First-principles data

transition-state theory on optB88-vdW//r²SCAN+rVV10 gives tricarbonyl(trimethylenemethane)ruthenium adsorbed on a full inhibitor layer of phenol (bound by phenol → C6H5O* + H*; 1.7 per nm²) on a-Si3N4 with 4.3 NH2/nm² and 4.3 NH/nm² (1.16 nm² slab cell, gas phase at 10 Pa) (remark: not checked against measurements; one patch of a glass that a learned potential made; the slab has a lower form; with estimated vibrations) a log10(equilibrium coverage) of the molecularly adsorbed species at 250 °C, as a fraction of sites and with reactions neglected of -5.3.
transition-state theory on rev-vdW-DF2//r²SCAN+rVV10 gives tricarbonyl(trimethylenemethane)ruthenium adsorbed on a full inhibitor layer of octylphosphonic acid (bound by OctPO3H2 + OH* → PC8H18O3* + H2O; 4.1 per nm²) on OH-terminated amorphous SiO2 (4.1 OH nm⁻²) (1.45 nm² slab cell, gas phase at 10 Pa) (remark: not checked against measurements; one patch of a glass that a learned potential made; the slab has a lower form; with estimated vibrations) a log10(equilibrium coverage) of the molecularly adsorbed species at 250 °C, as a fraction of sites and with reactions neglected of -9.7.
transition-state theory on optB88-vdW//r²SCAN+rVV10 gives TiI4 adsorbed on a full inhibitor layer of butanethiol (bound by BuSH → C4H9S* + ½ H2; 6.1 per nm²), less one molecule per cell, on clean Cu(111) (1.48 nm² slab cell, gas phase at 10 Pa) (remark: not checked against measurements; with estimated vibrations) a log10(equilibrium coverage) of the molecularly adsorbed species at 400 °C, as a fraction of sites and with reactions neglected of -6.7.
transition-state theory on rev-vdW-DF2//r²SCAN+rVV10 gives MoO2Cl2 adsorbed on a full inhibitor layer of butanal (bound by butanal → C4H7O* + ½ H2; 3.8 per nm²) on bare Ru(0001) (1.57 nm² cell, gas at 10 Pa) (remark: not checked against measurements; with estimated vibrations) a log10(equilibrium coverage) of the molecularly adsorbed species at 400 °C, as a fraction of sites and with reactions neglected of -5.1.
transition-state theory on rev-vdW-DF2//r²SCAN+rVV10 predicts that tetrakis(dimethylamido)hafnium adsorbed on F-covered TiN(111) with all sites of the next N plane occupied by F (0.93 nm² slab cell, gas phase at 10 Pa) (remark: not checked against measurements) has a log10(equilibrium coverage) of the molecularly adsorbed species at 250 °C, as a fraction of sites and with reactions neglected of -11.4.
transition-state theory on r²SCAN+rVV10 predicts that (cyclopentadienyl)trimethoxohafnium adsorbed on a full inhibitor layer of butanethiol (bound by BuSH → C4H9S* + ½ H2; 6.1 per nm²), less one molecule per cell, on clean W(110) (1.48 nm² slab cell, gas phase at 10 Pa) (remark: not checked against measurements; the reference layer relaxed to a lower form; with estimated vibrations) has a log10(equilibrium coverage) of the molecularly adsorbed species at 250 °C, as a fraction of sites and with reactions neglected of -8.3.
transition-state theory on HSE06-D3(BJ)//r²SCAN+rVV10 predicts that HfCl4 adsorbed on a full inhibitor layer of butanethiol (bound by BuSH + OH* → C4H9S* + H2O; 5.5 per nm²), less one molecule per cell, on hydroxylated w-ZnO(0001) with 5.6 bridging OH nm⁻² (1.44 nm² slab cell, gas phase at 10 Pa) (remark: not checked against measurements; the polar slab has an unscreened field; with estimated vibrations) has a log10(equilibrium coverage) of the molecularly adsorbed species at 250 °C, as a fraction of sites and with reactions neglected of -4.6.
transition-state theory on ωB97M-V//r²SCAN+rVV10 gives (cyclopentadienyl)tris(dimethylamido)hafnium adsorbed on a full inhibitor layer of octylphosphonic acid (bound by OctPO3H2 + OH* → PC8H17O3* + H* + H2O; 5.0 per nm²), less one molecule per cell, on OH-terminated amorphous HfO2 (6.7 OH nm⁻²) (1.19 nm² slab cell, gas phase at 10 Pa) (remark: not checked against measurements; one patch of a glass that a learned potential made; the reference layer relaxed to a lower form; with estimated vibrations) a log10(equilibrium coverage) of the molecularly adsorbed species at 250 °C, as a fraction of sites and with reactions neglected of -7.7.
transition-state theory on r²SCAN+rVV10 gives bis(ethylcyclopentadienyl)ruthenium adsorbed on a full inhibitor layer of butanethiol (bound by BuSH → C4H9S* + ½ H2; 5.0 per nm²) on (2×1) oxygen-covered Mo(110) surface (½ ML in threefold sites) (1.82 nm² slab cell, gas phase at 10 Pa) (remark: not checked against measurements; with estimated vibrations) a log10(equilibrium coverage) of the molecularly adsorbed species at 250 °C, as a fraction of sites and with reactions neglected of -7.2.
transition-state theory on r²SCAN+rVV10 predicts that bis(ethylcyclopentadienyl)ruthenium adsorbed on a full inhibitor layer of butanethiol (bound by BuSH + OH* → C4H9S* + H2O; 4.1 per nm²), less one molecule per cell, on a-MoO3 surface (4.1 OH nm⁻²) representing the native oxide of molybdenum (1.46 nm² slab cell, gas phase at 10 Pa) (remark: not checked against measurements; one patch of a glass that a learned potential made; with estimated vibrations) has a log10(equilibrium coverage) of the molecularly adsorbed species at 250 °C, as a fraction of sites and with reactions neglected of -5.6.
transition-state theory on r²SCAN+rVV10 gives MoO2Cl2 adsorbed on a full inhibitor layer of 3-hexyne (bound by hexyne + H* → C6H11*; 2.7 per nm²), less one molecule per cell, on amorphous WO3 with 4.1 OH per nm² (a model of tungsten's native oxide) (1.46 nm² cell, gas at 10 Pa) (remark: not checked against measurements; one patch of a glass that a learned potential made; with estimated vibrations) a log10(equilibrium coverage) of the molecularly adsorbed species at 400 °C, as a fraction of sites and with reactions neglected of -8.5.
transition-state theory on ωB97M-V//r²SCAN+rVV10 gives H2 adsorbed on a full inhibitor layer of 2,2,6,6-tetramethyl-3,5-heptanedione (enol) (bound by Hthd + OH* → C11H19O2* + H2O; 1.8 per nm²) on OH-terminated amorphous Al2O3 (7.2 OH nm⁻²) (1.11 nm² slab cell, gas phase at 10 Pa) (remark: r2SCAN+rVV10 missed its lab check on layers' densities and losses; one patch of a glass that a learned potential made; the slab has a lower form) a log10(equilibrium coverage) of the molecularly adsorbed species at 250 °C, as a fraction of sites and with reactions neglected of -7.7.
transition-state theory on optB88-vdW//r²SCAN+rVV10 predicts that (2,4-dimethylpentadienyl)(ethylcyclopentadienyl)ruthenium adsorbed on bare Pt(111) (1.07 nm² cell, gas at 10 Pa) (remark: not checked against measurements; its electronic state is in doubt; the adsorbed molecule has a nearly broken bond) has a log10(equilibrium coverage) of the molecularly adsorbed species at 250 °C, as a fraction of sites and with reactions neglected of 0.0.